| compound | space group | functional | result |
|---|---|---|---|
| Br1 I2 Nb1 O1 | C2 | r2SCAN+rVV10 | effective mass of holes in the b direction 0.90 m_0; hole eff. mass (12° from ab-plane normal) 3.1 m_0; hole effective mass at 12 degrees from the crystallographic a direction 24 m_0 |
| Ca5Co2N6 | C2/c | DFT (r2SCAN) | hole effective mass at 4 degrees from the crystallographic a direction 1.6 m_0; hole eff. mass (4° from ab-plane normal) 3.8 m_0; effective mass of holes in the b direction 7.8 m_0 |
| PON3H6 | P21/c | r2SCAN+rVV10 | hole effective mass at 16° from the c axis 3.1 m_0; effective mass of holes in the b direction 6.3 m_0; hole effective mass m$_{h}$* at 16° from the (100) normal 14 m_0 |
| dipotassium tetrafluorozincate (K$_{2}$ZnF$_{4}$) | I4/mmm | DFT (r2SCAN) | in-plane (ab) hole effective mass 0.88 m_0 |
| Li2 Na1 Se4 Ta1 | P$\bar{4}$2m | r2SCAN+rVV10 | in-plane (ab) hole effective mass 1.7 m_0; hole effective mass along c 5.5 m_0 |
| As2 Ga1 K2 Na1 | Ibam | r2SCAN+rVV10 | hole effective mass along the a axis 0.76 m_0; hole effective mass along c 1.6 m_0; effective mass of holes in the b direction 17 m_0 |
| S6 Sc1 Y3 | R$\bar{3}$ | DFT (r2SCAN) | in-plane (ab) hole effective mass 1.1 m_0; hole effective mass along c 1.4 m_0 |
| CsNaLaCl5 | C2/c | r2SCAN+rVV10 | hole effective mass at 14 degrees from the crystallographic a direction 5.5 m_0; effective mass of holes in the b direction 7.5 m_0; hole eff. mass (14° from ab-plane normal) 33 m_0 |
| α-cobalt(II) metavanadate | C2/m | r2SCAN+U | effective mass of holes in the b direction 7.8 m_0; m$_{h}$* at 8° from [10$\bar{1}$] 17 m_0; m$_{h}$* at 11° from [101] 32 m_0 |
| Al2 B8 Ba4 Cl3 Na1 O18 | P4$_{2}$nm | DFT (r2SCAN) | hole effective mass along c 0.51 m_0 |
| 1T-platinum disulphide | - | r2SCAN+rVV10 | in-plane (ab) hole effective mass 0.80 m_0; hole effective mass along c 0.74 m_0 |
| C$_{6}$H$_{8}$O$_{3}$ | P2$_{1}$/c | r2SCAN+rVV10 | hole effective mass at 4 degrees from the crystallographic a direction 2.4 m_0; effective mass of holes in the b direction 17 m_0; hole eff. mass (4° from ab-plane normal) 24 m_0 |
| CaNpBr6 | C2/m | r2SCAN+rVV10 | effective mass of holes in the b direction 15 m_0; m$_{h}$* at 9° from [101] 17 m_0 |
| C$_{30}$H$_{32}$Cl$_{2}$Cu$_{2}$N$_{6}$O$_{2}$S$_{2}$ | C2/m | r2SCAN+rVV10 | hole effective mass along c 7.9 m_0; effective mass of holes in the b direction 14 m_0 |
| Br4 Na1 Tm1 | P2/m | r2SCAN+rVV10 | hole effective mass along the a axis 1.4 m_0; effective mass of holes in the b direction 1.6 m_0; out-of-plane hole effective mass (⊥ ab) 6.6 m_0 |
| (VO)$_{3}$(AsO$_{4}$)$_{2}$·2H$_{2}$O | P$\bar{1}$ | r2SCAN+U | m$_{h}$* at 23° from [1$\bar{1}$0] 4.3 m_0; m$_{h}$* at 2° from [110] 20 m_0 |
| Li3 Na1 O12 V4 | C2 | DFT (r2SCAN) | hole effective mass m$_{h}$* at 4° from the (100) normal 3.4 m_0; effective mass of holes in the b direction 4.0 m_0; hole effective mass at 4° from the c axis 29 m_0 |
| C$_{12}$H$_{8}$F$_{6}$O$_{3}$ | P$\bar{1}$ | r2SCAN+rVV10 | hole effective mass along the a axis 3.5 m_0 |
| aluminium monotelluride (AlTe) | C2/m | r2SCAN+rVV10 | m$_{h}$* at 9° from [10$\bar{1}$] 0.22 m_0; m$_{h}$* at 17° from [101] 0.96 m_0; effective mass of holes in the b direction 1.1 m_0 |
| Ba1 O6 Po1 Sn1 | P312 | DFT (r2SCAN) | in-plane (ab) hole effective mass 6.4 m_0; hole effective mass along c 3.6 m_0 |
| Ho1 O2 Rb1 | R$\bar{3}$m | DFT (r2SCAN) | in-plane (ab) hole effective mass 1.8 m_0; hole effective mass along c 3.4 m_0 |
| Cu2 Ga1 O7 Sr2 Tb1 | Ima2 | DFT (r2SCAN) | effective mass of holes in the b direction 0.32 m_0; hole effective mass along c 0.49 m_0 |
| zirconium phosphite (Zr(HPO$_{3}$)$_{2}$) | P$\bar{3}$m1 | r2SCAN+rVV10 | in-plane (ab) hole effective mass 1.5 m_0; hole effective mass along c 9.2 m_0 |
| C16H18O2 | Fdd2 | r2SCAN+rVV10 | hole effective mass along the a axis 5.0 m_0; effective mass of holes in the b direction 12 m_0; hole effective mass along c 12 m_0 |